Calculated properties

r²SCAN run on RuCo2NiSi8 in Cmmm finished: ΔHf = -0.38 eV/atom
GGA-PBEsol run on Hf2ZrS6, two-dimensional (2D) nanosheet finished: computed max. energy gap near EF = 1.063 eV, computed ε(lowest unoccupied) − ε(highest occupied) = 1.063 eV
PBE+D3(BJ) run on ZrSnS2Se2 in P2/m, No. 10 finished: average volume per atom = 23.9 Å³ per atom
r2SCAN+rVV10 run on RhCo3Ni in Imm2, No. 44 (remark: doubtful: it includes the strain energy of another functional's geometry) finished: formation energy referenced to the Immm phases of RhCo4 and RhNi4 = 0.255 meV/atom
rev-vdW-DF2 run on Sc2InN3 in P-3m1, No. 164 (remark: doubtful: it includes the strain energy of another functional's geometry) finished: ΔHf = -1.33 eV/atom
MACE-MPA-0 (machine-learned potential) run on Ti4N4SO in Cm, No. 8 finished: average volume per atom = 17.8 Å³ per atom
WC run on Al in Fm-3m finished: mean density of states in a window of roughly ±0.4 eV centred on EF = 0.403 states/eV per atom
optB86b-vdW run on SnO in Pmn21, No. 31, two-dimensional (2D) nanosheet, 1 layer (remark: doubtful: it includes the strain energy of another functional's geometry) finished: cleavage energy Ecl = 0.38 J m⁻²